Computed values

With DFT-PBEsol, we obtain for tetragonal Zr2TiPt [P4/mmm, tetragonal] (at the lattice parameters of Zr2TiNi) a lowest zone-center optical phonon frequency (negative if imaginary) of 119.0 cm-1.
Calculations on tetragonal Ga3PAs2 [I4/mmm, tetragonal] with hybrid DFT (HSE06) (remark: doubtful: it includes the strain energy of another functional's geometry) yield a heat of formation of -0.01 eV per atom.
Calculations on monoclinic Ag4TeSe [P21, monoclinic] with PET-OMAD-S+D3(BJ) (machine-learned potential) (remark: doubtful: it relaxed to a cell whose proportions differ from the given one's by over 8%) yield a volume per atom of 19.2 Å³/atom.
With DFT (LDA), we obtain for tetragonal VCo3Al2 [P4/mmm, tetragonal] (uniaxial strain ∥ [001]: -2.4%) a theoretical bandgap of 0.00 eV.
Calculations on monoclinic CdMg2S2O [Cm, monoclinic] with DFT-PBEsol (remark: doubtful) yield a mean electronic dielectric constant ε∞ of 5.039 and a long-wavelength index of refraction (isotropic average) of 2.245.
Calculations on La2InFeO6 [R-3] with MS-PBEl (remark: not the ground state) yield a largest on-site spin moment of 2.804 Bohr magnetons.
With HSE12, we obtain for tetragonal SnGeO2 [P4mm, tetragonal] ((001)-plane biaxial strain: -3%) a theoretical bandgap of 1.22 eV.
With DFT-PBEsol, we obtain for rhombohedral ZnSiN2 (zinc silicon nitride) [R-3m, rhombohedral] an elastic constant C13 of 103.1 GPa, an elastic constant C33 of 502.2 GPa, an elastic constant C44 of 64.93 GPa, a Poisson's ratio from the Hill-averaged bulk and shear moduli of 0.285, a longitudinal sound speed in the polycrystalline material of 8.442 km/s and a transverse wave speed cT in a polycrystalline solid of 4.628 km/s.
With DFT-PBEsol, we obtain for orthorhombic TaTiCN [Pmm2, orthorhombic] a lowest zone-center optical phonon frequency (negative if imaginary) of 133.6 cm-1.
With PET-OMAD-S+D3(BJ) (machine-learned potential), we obtain for AsPO2F6 [P-1] (at 4 GPa) a volume per atom of 11.3 Å³/atom.
With WC, we obtain for tetragonal KAuC2 [P42/mmc, tetragonal] ((001)-plane biaxial strain: -2.4%) a volume per atom of 23.9 Å³/atom.
With DFT (LDA), we obtain for monoclinic Cs2NaInI4 [P2/m, monoclinic] a volume per atom of 43.1 Å³/atom.